First-principles data

r2SCAN+rVV10 gives monoclinic Tl2PbSnCl6 (thallium lead tin chloride) (#14) a calculated bandgap energy of 2.37 eV. HSE06 gives monoclinic RbReO3S (#14) a calculated bandgap energy of 3.87 eV. HSE06 predicts that Sc2CO (R-3m) has a calculated bandgap energy of 0.39 eV. r2SCAN predicts that tetragonal intermetallic TiV2Ir (#131) has a calculated bandgap energy of 0.00 eV. HSE06 gives tetragonal Zr2Pt2InSb (zirconium platinum indium antimonide) (#122) a calculated bandgap energy of 1.27 eV. HSE06 predicts that monoclinic RbGaCl3 (rubidium gallium chloride) (#14) has a calculated bandgap energy of 5.30 eV. HSE06 predicts that monoclinic C3H14F2N2O13S2U2 (#4) has a calculated bandgap energy of 4.42 eV. r2SCAN gives tetragonal intermetallic HfNiCu (#107) a calculated bandgap energy of 0.00 eV. r2SCAN+rVV10 gives AgAl4Te7 (Pmn21) a calculated bandgap energy of 0.00 eV. HSE06 gives orthorhombic Mn4O3F5 (#44) a calculated bandgap energy of 0.53 eV. HSE06 predicts that rhombohedral BiInSe2 (bismuth indium selenide) (#160) has a calculated bandgap energy of 0.61 eV. HSE06 predicts that orthorhombic Co3O2(BO3) (#55) has a calculated bandgap energy of 2.80 eV. HSE06 predicts that tetragonal CsAgBrCl (#129) has a calculated bandgap energy of 3.16 eV. r2SCAN gives monoclinic CeScO3Cl (#12) a calculated bandgap energy of 2.18 eV. HSE06 predicts that SrPtRhO6 (P312) has a calculated bandgap energy of 0.57 eV. HSE06 predicts that triclinic C14H12Cl6Si2 (#2) has a calculated bandgap energy of 5.14 eV. r2SCAN+rVV10 gives orthorhombic RaBrCl (#62) a calculated bandgap energy of 5.18 eV. r2SCAN predicts that Y4Pt2Ag (R-3m) has a calculated bandgap energy of 0.00 eV. r2SCAN+rVV10 gives rhombohedral KLi2YCl6 (potassium lithium yttrium chloride) (#146) a calculated bandgap energy of 5.68 eV. r2SCAN+rVV10 gives rhombohedral AcMgGeI (#166) a calculated bandgap energy of 1.12 eV. HSE06 predicts that Cu3AsSe3S (Cm) has a calculated bandgap energy of 0.00 eV. HSE06 gives RbNa2TaSe4 (I-42m) a calculated bandgap energy of 2.88 eV. GW (G0W0 from r2SCAN) predicts that TeO2 (Pmc21) has a calculated bandgap energy of 4.75 eV. In experiments on TeO2 (amorphous), the optical gap is 3.37 eV. HSE06 gives trigonal RbKTcCl6 (rubidium potassium technetium chloride) (#163) a calculated bandgap energy of 3.40 eV.